MgHfO3 (R-3) by GGA-PBE => volume 12 Å³/atom
Zr3Ti2Si3 (P63/mcm), neutral Si interstitial, 32-atom cell by GGA-PBEsol => density of states within about 0.4 eV of the Fermi level 0.595 states/eV per atom
hexagonal ScLa₃(0001) (P6₃/mmc), d_slab = 14.2 Å by GGA-PBE => density of states within about 0.2 eV of the Fermi level 1.777 states/eV per atom
trigonal ordered Hg₀.₅Zn₀.₅S(112̄0) (P3m1), d_slab = 5.9 Å by HSE06@PBE => theoretical smallest direct gap 2.804 eV
Ga2AlAsSb2 (P3m1), Cd substituting for Al, 1 in 4 by r²SCAN => substitution energy 1.0 eV
monoclinic ordered GeS₀.₂Se₀.₂Te₀.₆(010) (Cm), d_slab = 4.1 Å by GGA-PBE => ionization potential 4.9 eV
CuPt-ordered InP₀.₅As₀.₅(112̄0), d_slab = 8.4 Å by PBE+D4 => electron affinity 3.9 eV
orthorhombic ordered Ge₀.₅Si₀.₅O₂(110) (C222₁), d_slab = 15.0 Å by LDA => ionization potential 8.5 eV
trigonal ScLuO₃(112̄0) (P3m1), d_slab = 3.4 Å by LDA => mean distance to the nearest neighbour 1.980 Å, distance between the film's outermost nuclei 2.086 Å, shortest distance between two atoms 1.919 Å
monoclinic NbTaO₅ (Pm), point defect N_O (next to 2 Ta), 1 out of 20 by r²SCAN => net spin moment of the cell 1 μB, largest spin moment on one atom 0.558 μB
monoclinic ordered Al₀.₅In₁.₅NP (Cm) by GGA-PBE => mean distance from In to its 2 nearest neighbours 2.244 Å, mean distance from Al to its 2 nearest neighbours 1.949 Å
hexagonal Pd₆GeSi₂(101̄0) (P6̄2m), d_slab = 5.7 Å by optB88-vdW => density of states within about 0.2 eV of the Fermi level 0.308 states/eV per atom